Simulation summary

[HSEsol] HgCd2SeTe2 (I-4m2), (100) surface, 9.2 Å film: theoretical bandgap energy = 1.53 eV